Computed values

Crystal & Space group & Theory & Volume per atom [Å^3/atom] \\
\hline
tetragonal Rb$_8$Co$_3$O$_8$ & No. 82 & r2SCAN & 21.0 \\